| compound | functional | remark | σ of the lowest single-hop energy barrier over sites, metal-bound H → hydroxyl, charge -1 [eV] |
|---|---|---|---|
| interstitial H in amorphous In-Ga-Zn oxide (In:Ga:Zn = 5:1:6) | HSE06 (relaxed in HSE06) | a learned potential made the glass; not checked against measurements; only 8 of 28 sites gave a value; in r2SCAN it would probably ionise first at some sites; a larger cell would probably lower r2SCAN's barrier at most sites | 0.23 |
| interstitial H in amorphous In-Ga-Zn oxide (In:Ga:Zn = 2:3:1) | DFT-HSE06 | a learned potential made the glass; not checked against measurements; only 13 of 32 sites gave a value; in r2SCAN it would probably ionise first at some sites; a larger cell would probably lower r2SCAN's barrier at some sites | 0.36 |